First-principles data

crystal, space group, system, functional, remark, ΔE_sub [eV]
ZnMgTe2, No. 160, "Ga-for-Zn substitution (site 1 of 2), 1 in 8", DFT-r2SCAN, -, 1.21
SnGe, P63mc, "Ga substituting for Sn, 1 in 18", DFT-PBEsol, -, -0.05
hexagonal InN, -, "C-for-N substitution, 1 in 18", SevenNet-l3i5 (machine-learned potential), -, 2.20
CdAlGaS4, P2, "Hg substituting for Cd (site 2 of 2), 1 in 4", MACE-MPA-0 (machine-learned potential), -, 1.10
WGeSi, P4/nmm, "Ni substituting for Si, 1 in 8", AM05, doubtful: it includes the strain energy of another functional's geometry, 1.37
GeSi2, No. 1, "Sn-for-Si substitution (site 2 of 8), 1 in 16", DFT-PBEsol, doubtful: it includes the strain energy of another functional's geometry, 0.51
wilkmanite (Ni3Se4), -, "Cl-for-Se substitution (4-fold site), 1 in 16", DFT-PBEsol, -, 0.06
W2Ta2CN3, No. 156, "Se-for-N substitution (next to 6 W), 1 in 12", DFT-r2SCAN, -, 4.85
Al5Sb4Bi, No. 119, "Sn-for-Bi substitution, 1 in 5", DFT-PBE, doubtful, 0.58
GaInCu2O4, No. 164, "Zn-for-Ga substitution, 1 in 4", PET-MAD-S 1.6 (machine-learned potential), -, 1.14
Hf2CN, No. 2, "B-for-C substitution, 1 in 8", MACE-MPA-0 (machine-learned potential), -, 1.28
half-Heusler PtScSb, No. 216, "Fe-for-Pt substitution, 1 in 8", MACE-MPA-0 (machine-learned potential), -, 2.54
MoW2NbS8, No. 156, "Bi-for-W substitution (site 1 of 2), 1 in 6", DFT (LDA), doubtful: it includes the strain energy of another functional's geometry, 5.66
TaMoS2Se2, No. 187, "I-for-S substitution, 1 in 8", DFT (LDA), doubtful: it includes the strain energy of another functional's geometry, 0.37
GeSi3C3Sn, No. 156, "Ga-for-Ge substitution, 1 in 4", DFT-r2SCAN, -, -0.29
Ba3HfTi2O9, Cmm2, "F substituting for O (next to 2 Hf), 1 in 18", BLYP, doubtful: it includes the strain energy of another functional's geometry, 0.37